Computed values

Formula & Theory & Formation energy (reference: atom in c-Si) [eV] & Reaction energy of the hop [eV] \\
\hline
interfacial Si hop via Si⁰-Si³⁺-O in Si(110)/SiO$_2$ (model A, entry #8, 2.34 Å Si-Si bond, 134° Si-O-Si angle) & PET-MAD (a learned potential) & 3.93 & -0.418 \\